Calculations on the (110) face of Ag5Au [P4/mmm, #123] (8.2 Å thin film) with AM05 (remark: doubtful) yield a mean density of states in a window of roughly ±0.2 eV centred on EF of 0.293 states/eV per atom.

With DFT-HSE06, we obtain for the Zn(Sn) defect in SnNiNb [P63/mmc, #194] (on 1 of 12 sublattice sites) an energy of substitution of 0.38 eV.

With SOGGA11, we obtain for a neutral C-on-Ge antisite (site 3 of 6) in Ge6Si5C3 [Cm] (28-atom cell) a mean density of states in a window of roughly ±0.4 eV centred on EF of 0.099 states/eV per atom.

With HISS, we obtain for the S(B) defect (site 2 of 3) in YB4 [P4/mbm, #127] (3.12% S doping) a mean density of states in a window of roughly ±0.4 eV centred on EF of 0.110 states/eV per atom.

Calculations on the (100) face of ScLa2Te2S2 [I4/mmm, #139] (11.9 Å thin film) with DFT-HSE06 yield a work function φ of 2.97 eV.

With DFT-PBEsol, we obtain for Mo4VGe3 [C2/c, #15] a mean density of states in a window of roughly ±0.4 eV centred on EF of 0.628 states/eV per atom.

With MVS, we obtain for the neutral Co(Zr) defect in ZnCo2Zr [Fm-3m, #225] (cell size N_atoms = 32) a mean density of states in a window of roughly ±0.4 eV centred on EF of 0.832 states/eV per atom, a spin polarization near EF of -27.07 %, a cell spin magnetic moment of 9.915 Bohr magnetons and a largest local spin magnetic moment μ_spin of 2.148 Bohr magnetons.

With r²SCAN+SOC, we obtain for the (110) face of PdNbTi2 [P4/mmm, #123] (9.0 Å thin film) (remark: doubtful: it includes the strain energy of another functional's geometry) a specific surface energy of 2.10 J m⁻².

Calculations on the neutral V(Co) defect in a sheet of CoTeI (cell size N_atoms = 36) with HISS (remark: doubtful: the cells may be in different spin or electronic states, so their differences needn't come from the stated change) yield a CBM depth below vacuum of 4.88 eV.

Calculations on AgSbSe [Pnma, #62] with DFT-PBEsol yield an incompressibility of 45 GPa.

Calculations on the (100) face of AlAg [C2/m, #12] (12.2 Å thin film) with HSEsol yield a computed electronic band gap of 0.00 eV.

Calculations on the (001) face of MoNbSi [Pnma, #62] (4.0 Å thin film) with vdW-DF-cx yield a mean density of states in a window of roughly ±0.2 eV centred on EF of 0.935 states/eV per atom.

With DFT-PBEsol, we obtain for the F(N) defect in RhCaN [P4/mmm, #123] (on 1 of 8 sublattice sites) a mean density of states in a window of roughly ±0.4 eV centred on EF of 0.509 states/eV per atom.

With DFT-HSE06, we obtain for the Pb(Ni) defect in WNiO4 [P2/c, #13] (on 1 of 4 sublattice sites) (remark: not the ground state) an energy of substitution of 2.23 eV.

With SG4, we obtain for BiZr2Sc [Cmcm, #63] a mean density of states in a window of roughly ±0.2 eV centred on EF of 0.956 states/eV per atom.

With SevenNet-l3i5 (machine-learned potential), we obtain for MgLa2P2 [P4/mbm] an incompressibility of 66 GPa.